W2Nb2CN3 [#38] was studied in r²SCAN, where its density of states N(E) averaged over approximately EF ± 0.2 eV equals 0.263 states/eV per atom. NiAgIn4 [#123] was studied in LDA, where its density of states N(E) averaged over approximately EF ± 0.2 eV equals 0.396 states/eV per atom. Within HSE06, CsHgSb [#160] is found to have a density of states N(E) averaged over approximately EF ± 0.2 eV of 0.049 states/eV per atom. Hf2IrPd [#139] was studied in vdW-DF-cx, where its density of states N(E) averaged over approximately EF ± 0.2 eV equals 0.785 states/eV per atom and its average electron speed at the Fermi level equals 4.905 10⁵ m/s. SrMo2Si2C [#123] was studied in rVV10, where its density of states N(E) averaged over approximately EF ± 0.2 eV equals 0.516 states/eV per atom. CuAl7 [C2/m] was studied in r²SCAN, where its density of states N(E) averaged over approximately EF ± 0.2 eV equals 0.352 states/eV per atom. WMoSn [#139] (+1% biaxial strain in the (001) plane) was studied in HSE06, where its density of states N(E) averaged over approximately EF ± 0.2 eV equals 0.231 states/eV per atom, its strain-induced change in total energy equals 4.180 meV per atom and its direction-averaged in-plane stress σip (positive for tension) equals 3.668 GPa. Within PBEsol, MgPtCu4 [#216] is found to have a density of states N(E) averaged over approximately EF ± 0.2 eV of 0.365 states/eV per atom, a polycrystalline shear modulus in the Voigt-Reuss-Hill approximation of 57.35 GPa, an E_VRH of 152.9 GPa, a single-crystal elastic constant C11 of 218.0 GPa, a single-crystal elastic constant C12 of 120.4 GPa and a single-crystal elastic constant C44 of 63.91 GPa. CrRu3 [#221] was studied in GW (G0W0@PBEsol), where its density of states N(E) averaged over approximately EF ± 0.2 eV equals 0.914 states/eV per atom and its average electron speed at the Fermi level equals 4.370 10⁵ m/s. Within rev-vdW-DF2, Ti2InC [#194] (+3.6% biaxial strain in the (10-10) plane) is found to have a density of states N(E) averaged over approximately EF ± 0.2 eV of 0.351 states/eV per atom. Within AM05, Ti2ZnN MAX phase (+2% biaxial strain in the (0001) plane, other dimensions held) is found to have a density of states N(E) averaged over approximately EF ± 0.2 eV of 0.494 states/eV per atom, a strain-induced change in total energy of 11.21 meV per atom and a direction-averaged in-plane stress σip (positive for tension) of 7.186 GPa. ordered BaHf0.5Zr0.5P2 [#10] was studied in r²SCAN, where its density of states N(E) averaged over approximately EF ± 0.2 eV equals 0.121 states/eV per atom, its polycrystalline shear modulus in the Voigt-Reuss-Hill approximation equals 47.53 GPa, its E_VRH equals 118.0 GPa, its Poisson's ratio from the Hill-averaged bulk and shear moduli equals 0.241, its longitudinal wave speed cL in a polycrystal equals 4.989 km/s and its speed of sound (shear waves, polycrystal) equals 2.915 km/s. Ir5Tl [#65] was studied in BLYP, where its density of states N(E) averaged over approximately EF ± 0.2 eV equals 1.284 states/eV per atom. Within rVV10, MgCdCu [P4/nmm] (on the lattice of MgAgCu) is found to have a density of states N(E) averaged over approximately EF ± 0.2 eV of 0.226 states/eV per atom. CaAg2In [#225] (at 4.5 GPa) was studied in PBEsol, where its density of states N(E) averaged over approximately EF ± 0.2 eV equals 0.419 states/eV per atom and its average electron speed at the Fermi level equals 8.010 10⁵ m/s. TiAl2Si2 [P-3m1] (on the lattice of ScAl2Si2) was studied in PBEsol, where its density of states N(E) averaged over approximately EF ± 0.2 eV equals 0.475 states/eV per atom, its direction-averaged Drude plasma frequency equals 2.314 eV, its intraband plasma energy for polarisation parallel to the basal plane equals 2.563 eV, its intraband plasma frequency ωp (E ∥ c) equals 1.710 eV, its direction-averaged resistivity scaling figure of merit (ρ0λ) equals 29.66 10⁻¹⁶ Ω m² and its basal-plane resistivity scaling figure of merit (ρ0λ) equals 25.27 10⁻¹⁶ Ω m².